Simulation summary

When hydrogen interstitial in low-density a-InGaZnO4 with a density of 5.24 g cm⁻³ (168-atom supercell, sample 2, E_F at the CBM, referenced to ½H2) is calculated with HSE06 hybrid DFT (remark: a learned potential made the glass; the activation energy is too high, to judge by measurements), the ΔE_f(min) + ΔE_m(long-range) for charge state +1 is 0.39 eV.